## Co1 F6 Ru1 [R-3]
HSE06 hybrid DFT results
maximum magnitude of the atomic-sphere moment μ(Co): 2.64 μB
maximum magnitude of the atomic-sphere moment μ(Ru): 1.21 μB

## Na2AgMnCl5 [Cmc21]
HSE06 hybrid DFT results
maximum magnitude of the atomic-sphere moment μ(Mn): 4.44 μB

## Ca2 Co3 O8 [P-1]
HSE06 hybrid DFT results
maximum magnitude of the atomic-sphere moment μ(Co): 0.93 μB
maximum magnitude of the atomic-sphere moment μ(O): 0.14 μB

## LiMnGeO4 [Imma]
HSE06 hybrid DFT results
maximum magnitude of the atomic-sphere moment μ(Mn): 3.35 μB